First-principles data

Calculations on Zr$_{2}$PdPt$_{6}$Au in C2/m, no. 12 with GGA-PBEsol yield a shear elastic modulus of 90 GPa and a Young's modulus of 238 GPa. Calculations on Cs3KLi2(PO4)2 in P1 with r²SCAN yield a shear elastic modulus of 24 GPa and a Young's modulus of 63 GPa. With r2SCAN+rVV10, we obtain for AsSe$_{2}$ in C2, no. 5 a shear elastic modulus of 9 GPa and a Young's modulus of 24 GPa. Calculations on Mo$_{3}$N$_{3}$H in P321, no. 150 with r²SCAN yield a shear elastic modulus of 87 GPa and a Young's modulus of 236 GPa.